| formula | case | functional | remark | quadrupole coupling C_Q of ⁶⁷Zn [MHz] |
|---|---|---|---|---|
| amorphous multicomponent oxide with In, Ga and Zn cations in a mole ratio of 1:1:2 | Zn atom (bonded to 5 O at 2.01 to 2.40 Å), sample 2, generated by quenching, no defect introduced | LAK on r²SCAN geometries | such values missed their lab check; a learned potential made the glass | 7.0 |
| amorphous gallium-zinc oxide (5:1 Ga:Zn) | Zn atom (bonded to 4 O; to 5 O without the defect; 2.53 Å from the defect) at an O vacancy (charge 0; the missing O was bonded to 2 Ga and 2 Zn; nearest metals Ga at 1.5 Å, Ga at 1.7 Å, Zn at 2.5 Å, Zn at 2.6 Å and Ga at 3.3 Å) | HSE06 on r²SCAN geometries | such values missed their lab check; a learned potential made the glass | 35.3 |